Computed values

Cd2Sn2PAs3 [C2]; HSE; volume 27.6 Å³/atom
MgZn2NiO4 [Cmmm]; rigid-ion Morse (force field); volume 9.2 Å³/atom
monoclinic Mg3Hg2STe4 [No. 8]; GGA-PBEsol; volume 31.6 Å³/atom
trigonal AlBN2 [No. 156]; LDA; volume 8.0 Å³/atom
monoclinic K2AuIBr4 [No. 12]; r²SCAN; volume 35.4 Å³/atom
orthorhombic Hf4NbMoC6 [No. 38]; PET-MAD-S 1.6 (machine-learned potential); volume 11.9 Å³/atom
tetragonal Ca3Pd2 [No. 127]; MACE-MPA-0 (machine-learned potential); volume 25.8 Å³/atom
orthorhombic Co3Pt2Ni3 [No. 47]; PET-OMat-S (machine-learned potential); volume 12.2 Å³/atom